## Pb₂Sb₂O₄BrCl in Amm2
DFT-PBEsol results
remark: doubtful
directional harmonic mean hole mass ⟨1/m_h*⟩⁻¹: 1.935 m₀